First-principles data

Task: estimate the r2SCAN+SOC result for tetragonal La2ZnIn (P4/mmm).
Answer: average DOS within approximately ±0.2 eV of the Fermi level 0.857 states/eV per atom and average v_F 2.795 10⁵ m/s